{"compound": "Zr5CuSb3", "space_group": "P63/mcm", "system": "neutral Sb-on-Cu antisite, 36-atom cell, from the pure elements", "method": "optPBE-vdW", "remark": "doubtful: it includes the strain energy of another functional's geometry", "formation energy E_f [eV]": -0.18}
{"compound": "tetragonal YGeS", "space_group": "I4/mmm, #139", "system": "In_Ge, 1/10 substitution", "method": "HISS", "DOS within ~0.4 eV of EF [states/eV per atom]": 0.263}
{"compound": "monoclinic Sc₂In₃GaN₆", "space_group": "Pm, #6", "system": "In_Sc[0] (site 2 of 2), relative to the pure elements, supercell of 24 atoms", "method": "HSE", "remark": "doubtful: it includes the strain energy of another functional's geometry", "formation energy E_f [eV]": 4.64}
{"compound": "MgZnHfO4", "space_group": "Imma", "method": "r²SCAN", "calculated largest spacing between adjacent energy levels near the Fermi level [eV]": 3.908, "calculated E_gap (HOMO-LUMO) [eV]": 3.908}
{"compound": "FeCoSn4", "space_group": "I422", "system": "(100) surface, 6.3 Å film", "method": "GGA-PBEsol", "average nearest-neighbour interatomic distance [Å]": 2.539, "height difference between the highest and lowest nuclei in the film [Å]": 5.165, "minimum atomic pair distance r_min [Å]": 2.532}
{"compound": "rhombohedral Zr₄RhCu₃", "space_group": "R3̄m, #166", "system": "Au_Rh, 1/4 substitution", "method": "r²SCAN", "substitutional energy [eV]": 0.89}
{"compound": "monoclinic Nb₂S", "space_group": "C2/m, #12", "method": "HSE12s", "DOS within ~0.4 eV of EF [states/eV per atom]": 0.451}
{"compound": "rhombohedral In₇AlAs₈", "space_group": "R3m, #160", "system": "Va_As[0] (site 8 of 8), 48-atom supercell", "method": "r²SCAN", "remark": "doubtful: the moment doesn't fit the electron count, so bands are partly filled on this k-mesh", "total magnetization of the cell [μ_B]": 0.875, "maximum local spin moment [μ_B]": 0.123}